Computed values

near-interface Si dangling bond with two O and one Si back-bonds at SiO₂ on Si(001) (model 2), 0.9 Å into the amorphous SiO2 from interface 1, total charge -1, reaction: Si-H + H in a bond of the channel → bare Si + H2 | r²SCAN + transition-state theory with a kT/h prefactor (remark: one path at one site in one model; the bonds that change differ from those named; an end point may not be fully relaxed; the same calculation in HSE06 missed its lab check) | log10 of the forward rate constant (s⁻¹) from the ZPE-corrected barrier at 125 °C: -0.2 | log10 of the forward rate constant (s⁻¹) from the ZPE-corrected barrier at 400 °C: 5.4 | base-10 logarithm of the reverse rate constant (s⁻¹) including zero-point energy at 125 °C: 10.7 | base-10 logarithm of the reverse rate constant (s⁻¹) including zero-point energy at 400 °C: 11.9
dangling bond of a carbon antisite (top-layer silicon site, bonded to three carbon atoms) near the polar-face 4H-SiC–SiO₂ interface of model 4, 0.9 Å into the 4H-SiC from interface 1, the Si face, (0001), of 4H-SiC against SiO2, total charge 0, reaction: C• + H2 → C-H + H | HISS + transition-state theory with a kT/h prefactor (remark: one path at one site in one model; the same calculation in HSE06 missed its lab check) | log10 of the forward rate constant (s⁻¹) from the ZPE-corrected barrier at 125 °C: 6.3 | log10 of the forward rate constant (s⁻¹) from the ZPE-corrected barrier at 400 °C: 9.2 | base-10 logarithm of the reverse rate constant (s⁻¹) including zero-point energy at 125 °C: 10.7 | base-10 logarithm of the reverse rate constant (s⁻¹) including zero-point energy at 400 °C: 11.8
SiO₂ on strained Si₀.₇₅Ge₀.₂₅(110), lattice-matched in-plane to Si, Si dangling bond (backed by three Si, a centre of the Pb family) near the interface, 0.7 Å into the Si0.75Ge0.25 from interface 2, total charge 0, reaction: Si• + H2 → Si-H + H | HISS + transition-state theory with a kT/h prefactor (remark: one path at one site in one model; the released atom ends up bonded, not free; the same calculation in HSE06 missed its lab check) | log10 of the forward rate constant (s⁻¹) from the ZPE-corrected barrier at 125 °C: 1.0 | log10 of the forward rate constant (s⁻¹) from the ZPE-corrected barrier at 400 °C: 6.1 | base-10 logarithm of the reverse rate constant (s⁻¹) including zero-point energy at 125 °C: 7.4 | base-10 logarithm of the reverse rate constant (s⁻¹) including zero-point energy at 400 °C: 9.9